Q: What does rev-vdW-DF2 give for the reaction Rh(MeCp)(chd)* → Rh(cyclo[CH2CHCHCHCHCH])(MeCp)* + H* on Rh(211) precovered with 11.2 H per nm² (1.78 nm² cell, chd: 1,3-cyclohexadiene) (remark: the barrier may be too low, as DFT didn't follow the whole path; DFT didn't follow the whole path)?
A: The C–H distance in the transition state, breaking bond is 1.83 Å, the ν‡ (magnitude of the imaginary frequency, fixed slab) is 301 1/cm and the net adsorbate charge at the transition state from Bader analysis is -0.06 e.

Q: What does rev-vdW-DF2 give for the reaction Ru(dmpd)2* → Ru(CH3C(CH2)CHC(CH2)CH2)(dmpd)* + H* on Ru(10-15) precovered with 5.9 O per nm² (1.69 nm² cell, dmpd: 2,4-dimethylpentadienyl) (remark: the layer rearranges into a higher form than its reference, and a lower one may exist; the search may have missed a lower arrangement of the layer)?
A: The C–H distance in the transition state, breaking bond is 1.41 Å, the ν‡ (magnitude of the imaginary frequency, fixed slab) is 630 1/cm, the net adsorbate charge at the transition state from Bader analysis is -0.21 e and the change in forward activation energy on including zero-point energy is -0.12 eV.

Task: estimate the rev-vdW-DF2 result for the reaction CH3CH2OH* → CH2CH2OH* + H* on Mo(110) precovered with 10.7 O per nm² (1.12 nm² cell) (remark: the layer has a lower arrangement that the search missed; the layer rearranges into a higher form than its reference, and a lower one may exist).
Answer: C–H distance in the transition state, breaking bond 1.61 Å, ν‡ (magnitude of the imaginary frequency, fixed slab) 842 1/cm, net adsorbate charge at the transition state from Bader analysis -0.34 e and change in forward activation energy on including zero-point energy -0.16 eV